Computed values

| formula | symmetry | system | theory | remark | ΔE_f [eV] |
|---|---|---|---|---|---|
| PdSe | R3m | neutral Pd-on-Se antisite, 30-atom cell, Se-rich | mBEEF | doubtful: it includes the strain energy of another functional's geometry | 1.9 |
| AgRhF5 | C2/c | neutral F vacancy (site 2 of 3), 28-atom supercell, referenced to the pure elements | DFT-PBEsol | - | 2.8 |
| ordered Hf0.25Ti0.75N | I4/mmm | neutral Ti vacancy (site 2 of 2), 32-atom supercell, referenced to the pure elements | MACE-MPA-0 (machine-learned potential) | - | 3.2 |
| TlCdF2Cl | P4mm | neutral Cd vacancy, 30-atom supercell, referenced to the pure elements | DFT-HSE06 | doubtful: it includes the strain energy of another functional's geometry | 3.8 |
| Sr3La4O9 | R3 | neutral O vacancy (site 3 of 3), 32-atom supercell, referenced to the pure elements | DFT-PBEsol | - | 6.1 |
| Cd5S3Te2 | Cm | neutral S-on-Cd antisite (site 4 of 5), 30-atom cell, from the pure elements | r²SCAN+SOC | doubtful: it includes the strain energy of another functional's geometry | 2.7 |
| Li5CrCl8 | Cmmm | neutral Cl vacancy (next to 5 Li), 28-atom supercell, referenced to the pure elements | MS1 | doubtful: it includes the strain energy of another functional's geometry | 3.0 |
| Hf5ZrN6 | R32 | neutral native N interstitial, 48-atom supercell, referenced to the pure elements | vdW-DF2 | doubtful: it includes the strain energy of another functional's geometry | 3.8 |